Simulation summary

At the HSE06 level, K2CuBi [Cmcm] shows a calculated smallest direct gap of 1.62 eV and a calculated SOC-corrected band gap of 1.24 eV.